At the r2SCAN+D3(BJ) level, ZrReS4 (space group Cm) shows a mean Re-site bond distance (CN = 6) of 2.402 Å.

According to DFT (r2SCAN), the tantalum tungsten rhenium phosphide TaW₂ReP₄ (space group C2) has a mean Re-site bond distance (CN = 6) of 2.455 Å.